rVV10 gives CaSr2Br6 (R-3m) a lowest optical phonon at the zone centre (negative if imaginary) of 20.30 cm⁻¹.

GGA-PBEsol gives Cu2 Ir1 Zn1 (P4/mmm) a lowest optical phonon at the zone centre (negative if imaginary) of 139.9 cm⁻¹.

r2SCAN+D3(BJ)-ATM gives Ba1 H1 I1 S1 (P6₃mc) a lowest optical phonon at the zone centre (negative if imaginary) of 32.75 cm⁻¹, a mean electronic relative permittivity of 3.295, a long-wavelength refractive index (mean over directions) of 1.815 and a birefringence (extraordinary less ordinary index) of -0.042.

MACE-MPA-0 (machine-learned potential) gives Hf2 Pt3 Rh1 (P4mm) a lowest optical phonon at the zone centre (negative if imaginary) of 33.75 cm⁻¹.

rVV10 predicts that Nb1 Se4 Ti1 (P2/m) (under biaxial strain of +1% in the (001) plane) has a lowest optical phonon at the zone centre (negative if imaginary) of 94.68 cm⁻¹.

r²SCAN gives Nb3 Ta2 Ti1 (P4/mmm) (-1.5% strain applied along the [110] axis) a lowest optical phonon at the zone centre (negative if imaginary) of 50.82 cm⁻¹.

r²SCAN predicts that Cl4 Cs1 K2 Tl1 (P2/m) (under biaxial strain of +1.6% in the (001) plane) has a lowest optical phonon at the zone centre (negative if imaginary) of 30.37 cm⁻¹, a mean electronic relative permittivity of 2.617 and a long-wavelength refractive index (mean over directions) of 1.618.

GGA-PBEsol gives Ti1 Zn4 Zr1 (F4̄3m) (under biaxial strain of +2.25% in the (001) plane) a lowest optical phonon at the zone centre (negative if imaginary) of 93.64 cm⁻¹.

r²SCAN predicts that Cs1 O3 (P2₁) (remark: doubtful: differences from other cells or methods may come from unequal k-meshes, smearings or other settings) has a lowest optical phonon at the zone centre (negative if imaginary) of 30.43 cm⁻¹.

HSE gives In1 O2 Sc1 (P6₃/mmc) a lowest optical phonon at the zone centre (negative if imaginary) of -91.16 cm⁻¹.

GGA-PBEsol predicts that Al1 P1 S1 Zn1 (R3m) has a lowest optical phonon at the zone centre (negative if imaginary) of 85.04 cm⁻¹, a mean electronic relative permittivity of 7.152, a lattice thermal conductivity across the c axis at 300 K of 22.42 W/(m K), a long-wavelength refractive index (mean over directions) of 2.674 and a birefringence (extraordinary less ordinary index) of 0.004.

r²SCAN gives K1 Rb1 Sn1 Zn1 (P2₁/m) (under biaxial strain of +1.2% in the (001) plane) a lowest optical phonon at the zone centre (negative if imaginary) of 42.73 cm⁻¹.

r²SCAN predicts that Al2 Ga1 N4 Y1 (Pmm2) has a lowest optical phonon at the zone centre (negative if imaginary) of 131.2 cm⁻¹, a mean electronic relative permittivity of 5.400 and a long-wavelength refractive index (mean over directions) of 2.324.

r²SCAN predicts that Mn1 Pt1 Rh1 Sc1 (F4̄3m) has a lowest optical phonon at the zone centre (negative if imaginary) of 136.4 cm⁻¹.

SevenNet-l3i5 (machine-learned potential) gives SrCO3 (Ama2) a lowest optical phonon at the zone centre (negative if imaginary) of 53.96 cm⁻¹.

HSE gives Co1 Si2 Zr2 (C2/m) (+1.6% strain applied along the [010] axis) a lowest optical phonon at the zone centre (negative if imaginary) of 127.8 cm⁻¹.

HSE gives Co1 Ni1 Ta4 (I422) (+1.5% strain applied along the [001] axis) a lowest optical phonon at the zone centre (negative if imaginary) of -38.60 cm⁻¹.

SevenNet-l3i5 (machine-learned potential) gives Ba1 Cd1 Ga1 Pt2 (I4̄m2) a lowest optical phonon at the zone centre (negative if imaginary) of 42.81 cm⁻¹.

GGA-PBEsol gives In3AlSb2As2 (C2) a lowest optical phonon at the zone centre (negative if imaginary) of 45.88 cm⁻¹.

HSE gives C1 Co2 Ru1 Sc1 (P4/mmm) (under biaxial strain of +1% in the (001) plane) (remark: doubtful) a lowest optical phonon at the zone centre (negative if imaginary) of 159.7 cm⁻¹.

r²SCAN gives LiNbO3-type ZnTiO₃ a lowest optical phonon at the zone centre (negative if imaginary) of 127.2 cm⁻¹, a mean electronic relative permittivity of 5.519, a long-wavelength refractive index (mean over directions) of 2.349 and a birefringence (extraordinary less ordinary index) of -0.145.

HSE predicts that Nb2C (P-3m1) has a lowest optical phonon at the zone centre (negative if imaginary) of 162.0 cm⁻¹.

r²SCAN gives CsRbNaAlH6 (F-43m) (+1% biaxial strain in the (001) plane, other dimensions held) a lowest optical phonon at the zone centre (negative if imaginary) of 82.95 cm⁻¹, a mean electronic relative permittivity of 3.260, a long-wavelength refractive index (mean over directions) of 1.806 and a birefringence (extraordinary less ordinary index) of -0.003.

r²SCAN gives I5 In4 Li1 (R3̄m) a lowest optical phonon at the zone centre (negative if imaginary) of 22.41 cm⁻¹.

SevenNet-0 (machine-learned potential) gives Li2CdSnSe2Te2 (C2) a lowest optical phonon at the zone centre (negative if imaginary) of 39.61 cm⁻¹.

MACE-MPA-0 (machine-learned potential) predicts that Se1 Sr9 Te2 (C2/m) has a lowest optical phonon at the zone centre (negative if imaginary) of 38.67 cm⁻¹.

GGA-PBEsol gives Bi2 Sn2 Ti1 Zr1 (P4mm) a lowest optical phonon at the zone centre (negative if imaginary) of 67.30 cm⁻¹.

PET-OMat-S (machine-learned potential) predicts that Au1 C2 K1 (P4₂/mmc) has a lowest optical phonon at the zone centre (negative if imaginary) of 25.13 cm⁻¹.

r2SCAN+D3(BJ)-ATM gives Cd1 K2 S4 Sn1 (I4̄) (at p = 2 GPa) a lowest optical phonon at the zone centre (negative if imaginary) of 56.83 cm⁻¹, a mean electronic relative permittivity of 4.432, a long-wavelength refractive index (mean over directions) of 2.105 and a birefringence (extraordinary less ordinary index) of -0.131.

HSE gives Mo1 S2 (P4₂/mnm) a lowest optical phonon at the zone centre (negative if imaginary) of -56.73 cm⁻¹.

r²SCAN predicts that Cd2 Te3 Zn1 (P3m1) (under biaxial strain of -0.5% in the (0001) plane) has a lowest optical phonon at the zone centre (negative if imaginary) of 27.11 cm⁻¹.

HSE predicts that Al2 Nb1 Pt1 (P4/mmm) (-0.75% strain applied along the [001] axis) has a lowest optical phonon at the zone centre (negative if imaginary) of 96.63 cm⁻¹.